Computed values

Compound & Functional & Remark & Result \\
\hline
*RuO(CH$_2$CHCH$_2$) → *Ru(CH$_2$CHCH$_2$) + *O over Ru(0001) & harmonic transition-state theory on rev-vdW-DF2 & this method missed its lab check on barriers & log10(k$_1$/s⁻¹), forward step, T = 200 °C 8.8; log10(k$_1$/s⁻¹), forward step, T = 300 °C 9.6; log10(k$_1$/s⁻¹), forward step, T = 400 °C 10.2; log10(k$_{rev}$/s⁻¹) at 300 °C, per site at unit coverages 6.9 \\
reaction of adsorbed MoO$_2$F$_2$ with adsorbed AlH$_3$ to form adsorbed AlH$_3$F and MoO$_2$F on Mo(110) & harmonic transition-state theory on rev-vdW-DF2 & this method missed its lab check on barriers; a much lower path may exist; DFT didn't follow the whole path; a reactant or product has no intact minimum & log10 of the site-normalized forward rate constant in s⁻¹ at unit coverages, 200 °C -0.3; log10 of the site-normalized forward rate constant in s⁻¹ at unit coverages, 300 °C 1.9; log10 of the site-normalized forward rate constant in s⁻¹ at unit coverages, 400 °C 3.4 \\